HCOO* on Ir(111) at an EtCp precoverage of 1.2 nm⁻², 1.61 nm² cell
functional: optB88-vdW//rev-vdW-DF2
remark: the same calculation in rev-vdW-DF2 missed its lab check on clean surfaces
formation energy (against H2O(g), CH4(g) and H2(g)): 0.90 eV

bare Co(0001), C atom (bonded to 2 O and C, and to Co of the surface) of intact adsorbed CF3COOH, coverage 1.19 per nm²
functional: PBEsol ΔSCF on r2SCAN+rVV10 geometries
remark: its lab check passed, but had no case like this
core-level C 1s binding energy (from the Fermi level, calibrated to one measured line): 286.59 eV